First-principles data

We ran PET-MAD-S 1.6 (machine-learned potential) on Mg1 O4 Zn3 (P3m1) (-2% uniaxial strain along [0001]) and found that its E(ε) − E(0) is 1.806 meV/atom and its uniaxial stress (tension positive) is -2.369 GPa.
We ran r²SCAN on Ge3 Si5 (Cm) (+3% biaxial strain in the (100) plane, other dimensions held) and found that its E(ε) − E(0) is 23.11 meV/atom and its average in-plane stress (tensile positive) is 5.419 GPa.
When C3 Mo2 Ti1 (P-6m2) (+1.5% biaxial strain in the (0001) plane) is calculated with SevenNet-l3i5 (machine-learned potential), the E(ε) − E(0) is 9.311 meV/atom and the average in-plane stress (tensile positive) is 9.317 GPa.
We ran optB88-vdW on In2GaAlO6 (Cm) (+4.5% shear strain between [100] and [010]) and found that its E(ε) − E(0) is 3.568 meV/atom and its τ_shear is 2.087 GPa.
We ran GGA-PBEsol on Cd3 Hg3 Se8 Zn2 (Cmm2) (+2.4% biaxial strain in the (001) plane) and found that its E(ε) − E(0) is 4.074 meV/atom and its average in-plane stress (tensile positive) is 1.038 GPa.
When Tl2TaNbO6 (P4/mmm) (+1% uniaxial strain along [110]) is calculated with DFT-LDA (remark: doubtful: it includes the strain energy of another functional's geometry), the E(ε) − E(0) is 2.517 meV/atom.
When MgCoTi2O6 (R3) (+1.2% uniaxial strain along [1-100]) is calculated with PET-OMat-S (machine-learned potential), the E(ε) − E(0) is 1.008 meV/atom and the uniaxial stress (tension positive) is 2.562 GPa.
We ran r²SCAN on anti-CdCl2-type Cs₂O (-1.2% biaxial strain in the (0001) plane) and found that its E(ε) − E(0) is 0.851 meV/atom and its average in-plane stress (tensile positive) is -0.328 GPa.
We ran GGA-PBE on Al1 Ga1 Sb2 (R3m) (+1.5% biaxial strain in the (0001) plane) and found that its E(ε) − E(0) is 4.126 meV/atom and its average in-plane stress (tensile positive) is 1.476 GPa.
We ran CHGNet 0.3.0 (machine-learned potential) on a freestanding sheet of Al1 I2 Pd4 Ru1 (+1% biaxial strain in its plane) and found that its E(ε) − E(0) is 1.001 meV/atom and its average in-plane stress σ2D (+ tensile, − compressive) is 0.787 N/m.
We ran MACE-MPA-0 (machine-learned potential) on Sn3Si5 (R3m) (+2.4% biaxial strain in the (0001) plane, other dimensions held) and found that its E(ε) − E(0) is 13.81 meV/atom and its average in-plane stress (tensile positive) is 3.355 GPa.
We ran GFN1-xTB (tight binding) on 2H-SiC (P63mc) (+1.2% uniaxial strain along [1-100]) and found that its E(ε) − E(0) is 1.771 meV/atom and its uniaxial stress (tension positive) is 4.178 GPa.
When Pb2SeTe (P4mm) (+0.5% uniaxial strain along [001]) is calculated with MACE-MPA-0 (machine-learned potential), the E(ε) − E(0) is 0.146 meV/atom and the uniaxial stress (tension positive) is 0.281 GPa.
When Ga1 Li3 (Fm-3m) (+1% uniaxial strain along [111], other dimensions held) is calculated with MACE-MPA-0 (machine-learned potential), the E(ε) − E(0) is 0.286 meV/atom and the uniaxial stress (tension positive) is 0.556 GPa.
When Bi1 Li2 Nb1 O6 (R-3) (+0.5% biaxial strain in the (0001) plane) is calculated with GGA-PBE, the E(ε) − E(0) is 0.256 meV/atom and the average in-plane stress (tensile positive) is 0.972 GPa.
We ran PET-OMAD-S+D3(BJ) (machine-learned potential) on F1 K1 (Fm-3m) (-2% uniaxial strain along [001]) and found that its E(ε) − E(0) is 1.905 meV/atom and its uniaxial stress (tension positive) is -1.784 GPa.